Computed values

According to RPBE on rescaled rev-vdW-DF2 geometries, Mg in place of one Si atom 2.5 Å below the Ni/Si-terminated NiSi(111) surface (axes b < a < c) (remark: the same calculation in rev-vdW-DF2 missed its lab check on pure metals) has a substitution energy E_sub (Mg on the Si site, elemental solid reference states) of 0.63 eV and a ΔE_seg (this site minus the equivalent site at 4.9 Å depth) of 0.02 eV. According to BEEF-vdW on rescaled rev-vdW-DF2 geometries, the Rh(110) slab with a single Sn-for-Rh substitution at 5.2 Å depth (remark: the same calculation in rev-vdW-DF2 missed its lab check on pure metals; run without spin, though it may be magnetic) has a formation energy of substitutional Sn on the Rh site (relative to bulk solid α-Sn and Rh) of -0.67 eV. According to RPBE on rescaled rev-vdW-DF2 geometries, fluorine replacing one titanium atom 4.2 Å below the silicon-terminated (021) face of C49-TiSi2 (axes a < c < b, F relaxes off the site) (remark: the same calculation in rev-vdW-DF2 missed its lab check on pure metals; the real surface would probably be partly covered by its own adatoms) has a F_Ti defect formation energy with chemical potentials fixed by gas-phase HF minus ½ H2 for F and the elemental solid for Ti of 4.83 eV and a ΔE_seg (this site minus the equivalent site at 4.5 Å depth) of 0.50 eV. At the BEEF-vdW on rescaled rev-vdW-DF2 geometries level, one substitutional boron atom on the molybdenum sublattice 2.4 Å below the hexagonal MoSi2(10-11) surface terminated by silicon (boron relaxes away from the ideal site) (remark: the same calculation in rev-vdW-DF2 missed its lab check on pure metals; metastable, as the impurity lies lower away from the site) shows a reaction energy of B-for-Mo substitution by BH3 gas, with 3/2 H2(g) and solid Mo as by-products of 2.99 eV. At the r2SCAN+rVV10 on rescaled rev-vdW-DF2 geometries level, Ti in place of one Mo atom 4.4 Å below the Mo(110) surface (remark: the same calculation in rev-vdW-DF2 missed its lab check on pure metals) shows a substitution energy E_sub (Ti on the Mo site, elemental solid reference states) of -0.93 eV. According to r2SCAN+rVV10 on rescaled rev-vdW-DF2 geometries, the Ru(0001) slab with a single F-for-Ru substitution at 4.2 Å depth (remark: the same calculation in rev-vdW-DF2 missed its lab check on pure metals) has a F_Ru defect formation energy with chemical potentials fixed by gas-phase HF minus ½ H2 for F and the elemental solid for Ru of 4.31 eV. At the RPBE on rescaled rev-vdW-DF2 geometries level, a stepped Ir(211) slab with one Zn-for-Ir substitution in its topmost atomic plane (remark: the same calculation in rev-vdW-DF2 missed its lab check on pure metals) shows a substitution energy E_sub (Zn on the Ir site, elemental solid reference states) of -1.21 eV and a ΔE_seg (this site minus the equivalent site at 4.6 Å depth) of -1.30 eV.